First-principles data

crystal & system & theory & remark & result \\
\hline
S adsorbed on clean Mo(110), coverage 14.3 nm⁻² & reaction S(g) → S(surface), A = 0.84 nm² per surface cell & rev-vdW-DF2//r2SCAN+rVV10 & r2SCAN+rVV10 missed its lab check; a rebuilt layer, which a real surface needn't reach & cumulative average reaction energy up to this coverage, starting from zero -5.06 eV \\
previously adsorbate-free (10-10) face of AlN loaded with 3.2 HCl per square nanometer & reaction HCl(g) → HCl(surface, split or whole), A = 0.93 nm² per surface cell & r2SCAN+rVV10 & not checked against measurements & cumulative average reaction energy up to this coverage, starting from zero -3.55 eV; incremental reaction energy, averaged from 2.2 per nm² up to this coverage -3.24 eV \\
rearranged form of amorphous Si3N4 with F and NH, after replacing 2.6 N per nm² by 3 F each & reaction N(surface) + 3/2 F2(g) → 3 F(surface) + 1/2 N2(g), A = 1.16 nm² per surface cell & RPBE//r2SCAN+rVV10 & not checked against measurements; a rebuilt layer, which a real surface needn't reach; its edge-sharing tetrahedra may be unusually reactive; one patch of a glass that a learned potential made & cumulative average reaction energy up to this coverage, starting from zero -10.73 eV \\
initially bare anatase TiO2(101), after adsorbing 7.8 HCl per nm² & reaction HCl(g) → HCl(surface, split or whole), 1.16 nm² cell & r2SCAN+rVV10 & not checked against measurements & cumulative average reaction energy up to this coverage, starting from zero -0.96 eV; incremental reaction energy, averaged from 5.2 per nm² up to this coverage -0.32 eV \\
S adsorbed on clean Cu(110), coverage 2.8 nm⁻² & reaction H2S(g) → S(surface) + H2(g), A = 0.72 nm² per surface cell & rev-vdW-DF2//r2SCAN+rVV10 & r2SCAN+rVV10 missed its lab check & cumulative average reaction energy up to this coverage, starting from zero -1.69 eV \\
initially bare Si(100), with buckled dimers (p(2×2)), after adsorbing 3.4 H per nm² & reaction H(g) → H(surface), 1.18 nm² cell & RPBE//r2SCAN+rVV10 & r2SCAN+rVV10 missed its lab check on metals & cumulative average reaction energy up to this coverage, starting from zero -3.15 eV \\
initially bare amorphous HfO2, after replacing 2.5 O per nm² by 2 F each & reaction O(surface) + 2 HF(g) → 2 F(surface) + H2O(g), 1.20 nm² cell & r2SCAN+rVV10 & not checked against measurements; a rebuilt layer, which a real surface needn't reach; one patch of a glass that a learned potential made & cumulative average reaction energy up to this coverage, starting from zero -2.48 eV; incremental reaction energy, averaged from 0.8 per nm² up to this coverage -2.18 eV \\
amorphous InGaZnO4 with 7.7 oxygen atoms per nm² of its clean surface exchanged for chlorine at 2 Cl per O & reaction O(surface) + 2 HCl(g) → 2 Cl(surface) + H2O(g), A = 1.16 nm² per surface cell & RPBE//r2SCAN+rVV10 & not checked against measurements; a rebuilt layer, which a real surface needn't reach; one patch of a glass that a learned potential made & cumulative average reaction energy up to this coverage, starting from zero -1.38 eV; incremental reaction energy, averaged from 6.0 per nm² up to this coverage -0.93 eV \\
α-quartz SiO2(0001) with 9.7 geminal silanols per nm², after adsorbing 2.8 HF per nm² & reaction HF(g) → HF(surface, split or whole), 1.44 nm² cell & (RPA+rSE)@PBEsol//r2SCAN+rVV10 & not checked against measurements & cumulative average reaction energy up to this coverage, starting from zero -0.74 eV \\
initially bare Al(110), after adsorbing 13.3 I per nm² & reaction HI(g) → I(surface) + 1/2 H2(g), 0.90 nm² cell & RPBE//r2SCAN+rVV10 & r2SCAN+rVV10 missed its lab check; a rebuilt layer, which a real surface needn't reach & cumulative average reaction energy up to this coverage, starting from zero -0.64 eV \\
hydroxylated wurtzite ZnO(0001), with 5.6 bridging OH per nm², after replacing 0.9 OH per nm² by F & reaction OH(surface) + HF(g) → F(surface) + H2O(g), 1.08 nm² cell & HSE06//r2SCAN+rVV10 & not checked against measurements; the polar slab has an unscreened field & cumulative average reaction energy up to this coverage, starting from zero -0.46 eV \\
hydroxylated m-ZrO2(-111) [4.5 bridging OH nm⁻², 1.5 OH nm⁻² → F] & reaction OH(surface) + HF(g) → F(surface) + H2O(g), A = 1.33 nm² per surface cell & rev-vdW-DF2//r2SCAN+rVV10 & not checked against measurements & cumulative average reaction energy up to this coverage, starting from zero -0.52 eV; incremental reaction energy, averaged from 0.8 per nm² up to this coverage -0.48 eV \\
initially bare Ir(100), after adsorbing 20.4 H per nm² & reaction H(g) → H(surface), 1.18 nm² cell & RPBE//r2SCAN+rVV10 & r2SCAN+rVV10 missed its lab check & cumulative average reaction energy up to this coverage, starting from zero -2.71 eV \\
initially bare bixbyite In2O3(111), after replacing 1.7 O per nm² by S & reaction O(surface) + 1/2 S2(g) → S(surface) + 1/2 O2(g), 1.78 nm² cell & r2SCAN+rVV10 & not checked against measurements & cumulative average reaction energy up to this coverage, starting from zero 0.36 eV \\